DFT results

When Mo3Se4S2 (P3m1) is calculated with HSE06 + spin-orbit coupling, the conductivity-to-relaxation-time ratio (undoped, a direction, 600 K) is 0.0039 ×10¹⁸ per Ω m s, the conductivity-to-relaxation-time ratio (undoped, a direction, 900 K) is 0.089 ×10¹⁸ per Ω m s, the ratio of c-axis electrical conductivity to relaxation time at 600 K without doping is 9.3e-05 ×10¹⁸ per Ω m s and the ratio of c-axis electrical conductivity to relaxation time at 900 K without doping is 0.0019 ×10¹⁸ per Ω m s.